Computed values

* (001)-oriented ordered Zr0.5Ti0.5O2 surface (C2/m), 14.5 Å thin film: PBEsol mean distance to the closest neighbouring atom 1.932 Å, distance between the top and bottom atomic planes of the slab 13.07 Å, minimum nearest-neighbour distance 1.806 Å
* ordered Si0.5Ge0.25Sn0.25 (P3m1), Ga substitutional on Si (Ga_Si) (next to 1 Si and 3 Sn), substituted fraction x = 1/18: PBE unit-cell parameter a 4.108 Å, lattice constant c 6.815 Å, average distance from the dopant site to its 4 nearest neighbors 2.544 Å, relative change in mean atomic volume 0.057 %